DFT results

Q: What does r2SCAN give for hydroxylborite (Mg₃BO₆H₃)?
A: The n(H 1s) per atom summed over filled states is 0.3, the occupied H 1s band centre relative to the VBM is -5.37 eV, the n(B 2p) per atom summed over filled states is 1.0, the occupied B 2p band centre relative to the VBM is -3.94 eV, the n(O 2p) per atom summed over filled states is 5.2 and the occupied O 2p band centre relative to the VBM is -2.47 eV.

Q: What does r2SCAN+rVV10 give for CsK2Ag3Bi2 in R-3m?
A: The n(Cs 5p) per atom summed over filled states is 6.0, the occupied Cs 5p band centre relative to the VBM is -9.13 eV, the n(K 3p) per atom summed over filled states is 6.0, the occupied K 3p band centre relative to the VBM is -14.52 eV, the n(Ag 4d) per atom summed over filled states is 9.9 and the occupied Ag 4d band centre relative to the VBM is -3.94 eV.

Q: What does r2SCAN give for AlNi₆Ta in P4/mmm?
A: The n(Ta 5d) per atom summed over filled states is 4.1, the mean energy of the filled tantalum 5d states measured from the Fermi level is -3.79 eV, the n(Ni 3d) per atom summed over filled states is 8.9, the mean energy of the filled nickel 3d states measured from the Fermi level is -2.27 eV, the n(Al 3p) per atom summed over filled states is 2.5 and the mean energy of the filled aluminum 3p states measured from the Fermi level is -4.41 eV.

Q: What does r2SCAN give for AlMgSi in P4/nmm?
A: The n(Al 3p) per atom summed over filled states is 2.2, the mean energy of the filled aluminum 3p states measured from the Fermi level is -5.66 eV, the n(Si 3p) per atom summed over filled states is 3.6 and the mean energy of the filled silicon 3p states measured from the Fermi level is -3.74 eV.

Q: What does r2SCAN give for Mg2Ir3In in Cmmm?
A: The n(Ir 5d) per atom summed over filled states is 8.4, the mean energy of the filled iridium 5d states measured from the Fermi level is -2.05 eV, the n(In 5s) per atom summed over filled states is 1.1, the mean energy of the filled indium 5s states measured from the Fermi level is -6.69 eV, the n(In 5p) per atom summed over filled states is 2.4 and the mean energy of the filled indium 5p states measured from the Fermi level is -3.89 eV.

Task: estimate the r2SCAN result for VLaN₂ in C2.
Answer: n(N 2p) per atom summed over filled states 4.0 and mean energy of the filled nitrogen 2p states measured from the Fermi level -4.51 eV

Task: estimate the r2SCAN+rVV10 result for Ba₃As₄ in Fdd2.
Answer: n(Ba 5p) per atom summed over filled states 6.0, occupied Ba 5p band centre relative to the VBM -13.26 eV, n(As 4s) per atom summed over filled states 1.8, occupied As 4s band centre relative to the VBM -9.98 eV, n(As 4p) per atom summed over filled states 4.2 and occupied As 4p band centre relative to the VBM -2.02 eV

Task: estimate the r2SCAN result for RuNa₆F₁₂ in P1̄.
Answer: n(Ru 4d) per atom summed over filled states 5.2, occupied Ru 4d band centre relative to the VBM -5.06 eV, n(F 2p) per atom summed over filled states 5.6 and occupied F 2p band centre relative to the VBM -2.34 eV

Task: estimate the r2SCAN result for Ga₂FeTi₆ in P6̄2m.
Answer: n(Ga 4p) per atom summed over filled states 2.7 and mean energy of the filled gallium 4p states measured from the Fermi level -2.32 eV

Task: estimate the r2SCAN result for Pd₂LaSb₂ in P4/nmm.
Answer: n(Sb 5s) per atom summed over filled states 1.6, mean energy of the filled antimony 5s states measured from the Fermi level -9.87 eV, n(Sb 5p) per atom summed over filled states 3.4 and mean energy of the filled antimony 5p states measured from the Fermi level -3.57 eV

Task: estimate the r2SCAN result for RhNi₄Sc in F4̄3m.
Answer: n(Sc 3d) per atom summed over filled states 1.9, mean energy of the filled scandium 3d states measured from the Fermi level -2.39 eV, n(Ni 3d) per atom summed over filled states 8.8, mean energy of the filled nickel 3d states measured from the Fermi level -2.07 eV, n(Rh 4d) per atom summed over filled states 8.4 and mean energy of the filled rhodium 4d states measured from the Fermi level -2.32 eV

Q: What does r2SCAN+U give for Pb₂Mn₃H₂P₄O₁₆ in P2₁/c?
A: The n(Pb 6s) per atom summed over filled states is 1.9, the occupied Pb 6s band centre relative to the VBM is -6.18 eV, the n(Pb 6p) per atom summed over filled states is 0.8, the occupied Pb 6p band centre relative to the VBM is -4.46 eV, the n(Mn 3d) per atom summed over filled states is 5.2 and the occupied Mn 3d band centre relative to the VBM is -2.04 eV.

Task: estimate the r2SCAN result for LaEu2PdPt2Pb3 in Amm2.
Answer: n(Eu 4f) per atom summed over filled states 6.8, mean energy of the filled europium 4f states measured from the Fermi level -0.32 eV, n(Pd 4d) per atom summed over filled states 9.3, mean energy of the filled palladium 4d states measured from the Fermi level -3.18 eV, n(Pt 5d) per atom summed over filled states 9.0 and mean energy of the filled platinum 5d states measured from the Fermi level -3.06 eV

Q: What does r2SCAN give for Al₄Ir₅Mg in P4/mmm?
A: The n(Ir 5d) per atom summed over filled states is 8.3, the mean energy of the filled iridium 5d states measured from the Fermi level is -3.43 eV, the n(Al 3p) per atom summed over filled states is 2.2 and the mean energy of the filled aluminum 3p states measured from the Fermi level is -5.12 eV.

Task: estimate the r2SCAN result for MoCu₃O₃F₃ in R3.
Answer: n(F 2p) per atom summed over filled states 5.6 and occupied F 2p band centre relative to the VBM -5.73 eV

Q: What does r2SCAN give for AgMnSe₂O₈ in P1̄?
A: The n(Ag 4d) per atom summed over filled states is 10, the occupied Ag 4d band centre relative to the VBM is -1.56 eV, the n(Mn 3d) per atom summed over filled states is 4.9, the occupied Mn 3d band centre relative to the VBM is -3.11 eV, the n(Se 4p) per atom summed over filled states is 1.4 and the occupied Se 4p band centre relative to the VBM is -6.69 eV.

Q: What does r2SCAN give for PdBi₃O₇ in C222₁?
A: The n(O 2p) per atom summed over filled states is 4.9 and the mean energy of the filled oxygen 2p states measured from the Fermi level is -3.48 eV.

Task: estimate the r2SCAN result for HgLi₂Rb₃F₈ in P3̄m1.
Answer: n(Rb 4p) per atom summed over filled states 6.0, mean energy of the filled rubidium 4p states measured from the Fermi level -7.72 eV, n(Hg 5d) per atom summed over filled states 9.7, mean energy of the filled mercury 5d states measured from the Fermi level -4.67 eV, n(F 2p) per atom summed over filled states 5.7 and mean energy of the filled fluorine 2p states measured from the Fermi level -1.74 eV

Task: estimate the r2SCAN result for InGeTaO₆ in P3̄1c.
Answer: n(Ge 4p) per atom summed over filled states 0.9, occupied Ge 4p band centre relative to the VBM -4.35 eV, n(Ta 5d) per atom summed over filled states 2.2, occupied Ta 5d band centre relative to the VBM -3.52 eV, n(O 2p) per atom summed over filled states 4.9 and occupied O 2p band centre relative to the VBM -2.25 eV

Q: What does r2SCAN give for Ba2Ir3CuSb4 in P-4m2?
A: The n(Sb 5s) per atom summed over filled states is 1.7, the mean energy of the filled antimony 5s states measured from the Fermi level is -9.88 eV, the n(Sb 5p) per atom summed over filled states is 3.6 and the mean energy of the filled antimony 5p states measured from the Fermi level is -3.59 eV.

Task: estimate the r2SCAN result for Na8AmSi6O18 in R-3m.
Answer: n(Am 6d) per atom summed over filled states 1.4, occupied Am 6d band centre relative to the VBM -4.04 eV, n(Am 5f) per atom summed over filled states 5.8, occupied Am 5f band centre relative to the VBM -1.36 eV, n(Si 3p) per atom summed over filled states 0.9 and occupied Si 3p band centre relative to the VBM -5.03 eV

Q: What does r2SCAN give for Mg6Au10Zn in P-31m?
A: The n(Au 5d) per atom summed over filled states is 9.8, the mean energy of the filled gold 5d states measured from the Fermi level is -4.84 eV, the n(Zn 3d) per atom summed over filled states is 10 and the mean energy of the filled zinc 3d states measured from the Fermi level is -7.48 eV.

Task: estimate the r2SCAN result for BaAsO₃ in P1.
Answer: n(O 2p) per atom summed over filled states 5.1 and occupied O 2p band centre relative to the VBM -2.41 eV

Q: What does r2SCAN give for Pt₇Rh₃ in C2/m?
A: The n(Rh 4d) per atom summed over filled states is 8.2, the mean energy of the filled rhodium 4d states measured from the Fermi level is -2.71 eV, the n(Pt 5d) per atom summed over filled states is 8.9 and the mean energy of the filled platinum 5d states measured from the Fermi level is -3.61 eV.

Task: estimate the r2SCAN result for SnPd₄Y in C2/m.
Answer: n(Sn 5p) per atom summed over filled states 2.7 and mean energy of the filled tin 5p states measured from the Fermi level -3.61 eV

Q: What does r2SCAN give for hexagonal EuO₃H₃?
A: The n(Eu 5d) per atom summed over filled states is 1.1, the occupied Eu 5d band centre relative to the VBM is -3.10 eV, the n(Eu 4f) per atom summed over filled states is 6.1, the occupied Eu 4f band centre relative to the VBM is -0.98 eV, the n(O 2p) per atom summed over filled states is 4.9 and the occupied O 2p band centre relative to the VBM is -2.66 eV.

Task: estimate the r2SCAN+rVV10 result for AlBiBaS₄ in P2₁/m.
Answer: n(S 3p) per atom summed over filled states 4.9 and occupied S 3p band centre relative to the VBM -1.86 eV

Task: estimate the r2SCAN result for In₃Rh₂TiZr₂ in Amm2.
Answer: n(Zr 4d) per atom summed over filled states 3.0, mean energy of the filled zirconium 4d states measured from the Fermi level -2.45 eV, n(Ti 3d) per atom summed over filled states 2.8, mean energy of the filled titanium 3d states measured from the Fermi level -1.93 eV, n(Rh 4d) per atom summed over filled states 8.3 and mean energy of the filled rhodium 4d states measured from the Fermi level -3.05 eV

Task: estimate the r2SCAN+rVV10 result for AlAuSe₂ in Ibam.
Answer: n(Au 5d) per atom summed over filled states 9.7, occupied Au 5d band centre relative to the VBM -3.56 eV, n(Al 3p) per atom summed over filled states 1.7, n(Se 4p) per atom summed over filled states 4.5 and occupied Se 4p band centre relative to the VBM -3.73 eV

Q: What does r2SCAN+rVV10 give for BiTlCl₄ in C2/c?
A: The n(Tl 6s) per atom summed over filled states is 2.0, the occupied Tl 6s band centre relative to the VBM is -3.00 eV, the n(Tl 6p) per atom summed over filled states is 0.7, the n(Bi 6s) per atom summed over filled states is 2.0, the occupied Bi 6s band centre relative to the VBM is -9.01 eV and the n(Bi 6p) per atom summed over filled states is 1.8.

Q: What does r2SCAN give for Co2AlSi2 in P-3m1?
A: The n(Co 3d) per atom summed over filled states is 8.1, the mean energy of the filled cobalt 3d states measured from the Fermi level is -2.12 eV, the n(Al 3p) per atom summed over filled states is 2.2, the mean energy of the filled aluminum 3p states measured from the Fermi level is -4.88 eV, the n(Si 3p) per atom summed over filled states is 2.8 and the mean energy of the filled silicon 3p states measured from the Fermi level is -4.77 eV.

Task: estimate the r2SCAN result for Sn₂ScY₂ in P4/mbm.
Answer: n(Y 4d) per atom summed over filled states 2.1, mean energy of the filled yttrium 4d states measured from the Fermi level -1.76 eV, n(Sc 3d) per atom summed over filled states 1.6, mean energy of the filled scandium 3d states measured from the Fermi level -1.22 eV, n(Sn 5s) per atom summed over filled states 1.3 and mean energy of the filled tin 5s states measured from the Fermi level -7.67 eV